Computed values

DFT-r2SCAN predicts that Ge_P in BaGaP₂O₈ [P-3] (1 out of 6) has an electronic density of states near the Fermi level (within about 0.4 eV) of 0.735 states/eV per atom.